Simulation summary

* breaking of the Si-O bond in a cluster model of SiO2, Si(OSiH3)2Cl-OSiH3, on reaction with HF in the aqueous phase, associative attack at 1 molar etchant, with 3 more water molecules included explicitly: ωB97M-V/C-PCM//B3LYP-D4 (remark: this method missed its lab check; a structure keeps a stray imaginary mode) Gibbs free energy of the second intermediate (adduct) relative to the separated reactants at 25 °C 44.9 kJ mol⁻¹